r²SCAN predicts that a neutral Si monovacancy (site 2 of 2) in O8Si2TaY in No. 119 (36-atom supercell) has an average nearest-neighbor outward relaxation at the defect site of -0.240 Å and a greatest distance moved by any host atom of 0.491 Å.
PET-OMat-S (machine-learned potential) gives CoGeNiSi in No. 31 a bulk elastic modulus of 161 GPa.